Computed values

LuRuGa2 (P21/m)
functional: r2SCAN
interband part of Im ε(ω) at a photon energy of 3 eV: 13
interband part of Im ε(ω) at a photon energy of 5 eV: 9.5

CrIr₈ (I4/mmm, #139)
functional: r2SCAN
interband part of Im ε(ω) at a photon energy of 3 eV: 22
interband part of Im ε(ω) at a photon energy of 5 eV: 7.3

EuZrSe₃ (Pnma, #62)
functional: r2SCAN
interband part of Im ε(ω) at a photon energy of 0.5 eV: 7.2
interband part of Im ε(ω) at a photon energy of 0.75 eV: 3.5
interband part of Im ε(ω) at a photon energy of 1 eV: 3.9
interband part of Im ε(ω) at a photon energy of 1.25 eV: 1.6
interband part of Im ε(ω) at a photon energy of 1.5 eV: 2.9
interband part of Im ε(ω) at a photon energy of 2 eV: 3.2

TiPd4Cu5 (P-1)
functional: r2SCAN
interband part of Im ε(ω) at a photon energy of 3 eV: 13
interband part of Im ε(ω) at a photon energy of 5 eV: 5.6

ordered Hf₀.₅Zr₁.₅BiP (P3m1, #156)
functional: r2SCAN
interband part of Im ε(ω) at a photon energy of 0.5 eV: 54
interband part of Im ε(ω) at a photon energy of 0.75 eV: 44
interband part of Im ε(ω) at a photon energy of 1 eV: 33
interband part of Im ε(ω) at a photon energy of 1.25 eV: 27
interband part of Im ε(ω) at a photon energy of 1.5 eV: 21
interband part of Im ε(ω) at a photon energy of 2 eV: 17

SmRh₃B (Pm3̄m, #221)
functional: r2SCAN
interband part of Im ε(ω) at a photon energy of 0.5 eV: 17
interband part of Im ε(ω) at a photon energy of 0.75 eV: 14
interband part of Im ε(ω) at a photon energy of 1 eV: 10
interband part of Im ε(ω) at a photon energy of 1.25 eV: 15
interband part of Im ε(ω) at a photon energy of 1.5 eV: 18
interband part of Im ε(ω) at a photon energy of 2 eV: 27

CaZnIn3 (I4mm)
functional: r2SCAN
interband part of Im ε(ω) at a photon energy of 3 eV: 16
interband part of Im ε(ω) at a photon energy of 5 eV: 3.3

PtAgAu2 (Cmmm)
functional: r2SCAN
interband part of Im ε(ω) at a photon energy of 3 eV: 9.6
interband part of Im ε(ω) at a photon energy of 5 eV: 5.5

Mg₃Pd₃AgZn₂ (P6̄2m, #189)
functional: r2SCAN
interband part of Im ε(ω) at a photon energy of 3 eV: 8.5
interband part of Im ε(ω) at a photon energy of 5 eV: 5.2

Er₂Ni₁₂P₇ (P6̄, #174)
functional: r2SCAN
interband part of Im ε(ω) at a photon energy of 3 eV: 11
interband part of Im ε(ω) at a photon energy of 5 eV: 7.1

zinc telluride (Cmcm, #63)
functional: r²SCAN+rVV10
interband part of Im ε(ω) at a photon energy of 0.5 eV: 1.0
interband part of Im ε(ω) at a photon energy of 0.75 eV: 1.4
interband part of Im ε(ω) at a photon energy of 1 eV: 1.7
interband part of Im ε(ω) at a photon energy of 1.25 eV: 1.7
interband part of Im ε(ω) at a photon energy of 1.5 eV: 1.4
interband part of Im ε(ω) at a photon energy of 2 eV: 4.1

VRuRhPt (Pmmm)
functional: r2SCAN
interband part of Im ε(ω) at a photon energy of 0.5 eV: 49
interband part of Im ε(ω) at a photon energy of 0.75 eV: 62
interband part of Im ε(ω) at a photon energy of 1 eV: 79
interband part of Im ε(ω) at a photon energy of 1.25 eV: 73
interband part of Im ε(ω) at a photon energy of 1.5 eV: 65
interband part of Im ε(ω) at a photon energy of 2 eV: 58

CaPd₄As₃ (P4/mmm, #123)
functional: r2SCAN
interband part of Im ε(ω) at a photon energy of 0.5 eV: 45
interband part of Im ε(ω) at a photon energy of 0.75 eV: 26
interband part of Im ε(ω) at a photon energy of 1 eV: 25
interband part of Im ε(ω) at a photon energy of 1.25 eV: 16
interband part of Im ε(ω) at a photon energy of 1.5 eV: 11
interband part of Im ε(ω) at a photon energy of 2 eV: 11

TaSi (P2₁3, #198)
functional: r2SCAN
interband part of Im ε(ω) at a photon energy of 0.5 eV: 39
interband part of Im ε(ω) at a photon energy of 0.75 eV: 34
interband part of Im ε(ω) at a photon energy of 1 eV: 26
interband part of Im ε(ω) at a photon energy of 1.25 eV: 24
interband part of Im ε(ω) at a photon energy of 1.5 eV: 23
interband part of Im ε(ω) at a photon energy of 2 eV: 19

BaGa₃Ge (I4mm, #107)
functional: r2SCAN
interband part of Im ε(ω) at a photon energy of 0.5 eV: 50
interband part of Im ε(ω) at a photon energy of 0.75 eV: 49
interband part of Im ε(ω) at a photon energy of 1 eV: 29
interband part of Im ε(ω) at a photon energy of 1.25 eV: 26
interband part of Im ε(ω) at a photon energy of 1.5 eV: 24
interband part of Im ε(ω) at a photon energy of 2 eV: 28

Ba₃Ag₂Zn₄ (C2/m, #12)
functional: r2SCAN
interband part of Im ε(ω) at a photon energy of 3 eV: 3.6
interband part of Im ε(ω) at a photon energy of 5 eV: 3.6